First-principles data

Q: What does r2SCAN+rVV10 give for initially bare monoclinic WO3(001), after adsorbing 1.8 HBr per nm² (1.08 nm² cell) (remark: from a provisional projection)?
A: The mean Br-W ICOHP (added Br bonded to 1 W) is -4.26 eV and the mean Br-W bond order ICOBI (added Br bonded to 1 W) is 0.82.